Q: What does MACE-MPA-0 (machine-learned potential) give for the (100) surface of MgHg2Zn2Se5 in I-4m2 (6.2 Å film)?
A: The surface energy is 0.27 J/m^2.

Task: estimate the r²SCAN+rVV10 result for the (100) surface of TiPd3 in I4/mmm (9.7 Å film).
Answer: surface energy 2.34 J/m^2

Q: What does hybrid DFT (HSE06) give for the (100) surface of Ni3CuAl2 in Cmmm (6.9 Å film) (remark: doubtful: it includes the strain energy of another functional's geometry)?
A: The surface energy is 2.15 J/m^2.

Task: estimate the DFT (r2SCAN) result for the (010) surface of Lu2Pt in Pnma (4.6 Å film).
Answer: surface energy 0.91 J/m^2